Calculated properties

amorphous SiO2 with 4.1 OH groups/nm², surface O atom (bonded to Si, and to Al of the adsorbate; 0.6 Å below the adsorbate-free surface's top heavy atom; one of 2 alike) beside the adsorbed product of the step O-H* + O-AlBr2* → (O)2AlBr* + HBr (earlier: AlBr3 monomer binds at O-H and loses Br as HBr), at a coverage of 0.69/nm² by r²SCAN ΔSCF on r²SCAN+rVV10 geometries (remark: its lab check passed, but had no case like this; one small patch, and a learned potential made the glass; the surface is metastable, as it has a lower form; the product may have lower forms) => core-level O 1s binding energy (from the vacuum level of the adsorbate-free surface, calibrated to one measured line) 537.08 eV, core-level O 1s binding-energy shift (relative to the substrate's own line) -1.12 eV, initial-state part of the O 1s shift (relative to the substrate's own line) -1.10 eV, final-state (screening) part of the O 1s shift (relative to the substrate's own line) -0.02 eV
amorphous HfO2 with 6.7 OH groups/nm², surface O atom (bonded to H and Hf, and to Al of the adsorbate; level with the adsorbate-free surface's top heavy atom) beside the adsorbed product of the step O-H* + AlCl3 → O-AlCl2* + HCl, at a coverage of 0.84/nm² by PBEsol ΔSCF on r²SCAN+rVV10 geometries (remark: its lab check passed, but had no case like this; one small patch, and a learned potential made the glass; the product may have lower forms) => core-level O 1s binding energy (from the vacuum level of the adsorbate-free surface, calibrated to one measured line) 537.32 eV, core-level O 1s binding-energy shift (relative to the substrate's own line) 2.81 eV
OH-terminated anatase TiO2(001) (4.7 terminal OH nm⁻²), surface O atom (bonded to H and Ti, and to Al of the adsorbate; donating an H bond to O; 0.1 Å below the adsorbate-free surface's top heavy atom) beside the adsorbed product of the step O-H* + AlMe3 → O-AlMe2* + CH4, at a coverage of 0.78/nm² by r²SCAN ΔSCF on r²SCAN+rVV10 geometries (remark: its lab check passed, but had no case like this; the real surface's full reconstruction is left out; the product may have lower forms) => core-level O 1s binding energy (from the vacuum level of the adsorbate-free surface, calibrated to one measured line) 537.07 eV, core-level O 1s binding-energy shift (relative to the substrate's own line) 1.42 eV, initial-state part of the O 1s shift (relative to the substrate's own line) 0.20 eV, final-state (screening) part of the O 1s shift (relative to the substrate's own line) 1.22 eV
pristine (0001) facet of hexagonal-phase La2O3, surface O atom (bonded to 4 La; 1.1 Å below the adsorbate-free surface's top heavy atom) beside reacted SiH2I2 (split into H2ISi (on La and O) and I (on La)), at a coverage of 0.83/nm² by HSE06 ΔSCF on r²SCAN+rVV10 geometries (remark: its lab check passed, but had no case like this; other products may be lower; a little less sure, as it converged slowly) => core-level O 1s binding energy (from the vacuum level of the adsorbate-free surface, calibrated to one measured line) 532.80 eV
(0001) face of wurtzite-structure ZnO after hydroxylation, carrying 5.6 OH bridges per nm², surface O atom (bonded to H and Zn, and to C of the adsorbate; donating an H bond to O; 0.6 Å above the adsorbate-free surface's top heavy atom) beside intact adsorbed HCOOH, at a coverage of 0.92/nm² by r²SCAN ΔSCF on r²SCAN+rVV10 geometries (remark: the slab has an unscreened polarization field; the slab's own field lowers the top's lines by roughly 0.2 eV against the substrate's; at best metastable, as a reacted form is lower; a bond of the surface opens) => core-level O 1s binding energy (from the vacuum level of the adsorbate-free surface, calibrated to one measured line) 535.79 eV, core-level O 1s binding-energy shift (relative to the substrate's own line) 2.51 eV, initial-state part of the O 1s shift (relative to the substrate's own line) 1.24 eV
hydroxyl-covered (0001) face of alpha-Al2O3 bearing 15.3 bridged OH groups per square nanometre, surface O atom (bonded to H and Al, and to Nb of the adsorbate; donating an H bond to O; 0.8 Å above the adsorbate-free surface's top heavy atom) beside intact adsorbed NbCl5, at a coverage of 0.73/nm² by PBEsol ΔSCF on r²SCAN+rVV10 geometries (remark: its lab check passed, but had no case like this; a bond of the surface opens) => core-level O 1s binding energy (from the vacuum level of the adsorbate-free surface, calibrated to one measured line) 535.72 eV, core-level O 1s binding-energy shift (relative to the substrate's own line) 1.38 eV
monoclinic ZrO2(001) hydroxylated to 7.5 bridged OH groups/nm², surface O atom (bonded to H and 2 Zr, and to Hf of the adsorbate; level with the adsorbate-free surface's top heavy atom) beside the adsorbed product of the step O-H* + Hf(NMe2)4 → O-Hf(NMe2)3* + HNMe2, at a coverage of 0.93/nm² by PBEsol ΔSCF on r²SCAN+rVV10 geometries (remark: its lab check passed, but had no case like this; the product may have lower forms) => core-level O 1s binding energy (from the vacuum level of the adsorbate-free surface, calibrated to one measured line) 536.90 eV, core-level O 1s binding-energy shift (relative to the substrate's own line) 1.77 eV
clean β-Ga2O3(010) surface, surface O atom (bonded to Ga, and to Hf of the adsorbate; 1.1 Å above the adsorbate-free surface's top heavy atom) beside reacted HfCl4 (split into Cl3Hf (on Ga and O) and Cl (on Ga)), at a coverage of 0.73/nm² by HSE06 ΔSCF on r²SCAN+rVV10 geometries (remark: its lab check passed, but had no case like this; the surface is metastable, as it has a lower form; other products may be lower) => core-level O 1s binding energy (from the vacuum level of the adsorbate-free surface, calibrated to one measured line) 535.58 eV, core-level O 1s binding-energy shift (relative to the substrate's own line) -0.71 eV
clean Ru(0001) surface, O atom (bonded to C and Hf, and to Ru of the surface; one of 3 alike) of intact adsorbed Hf(OiPr)4, at a coverage of 0.63/nm² by RPBE ΔSCF on r²SCAN+rVV10 geometries (remark: its lab check passed, but had no case like this) => core-level O 1s binding energy (from the Fermi level, calibrated to one measured line) 530.92 eV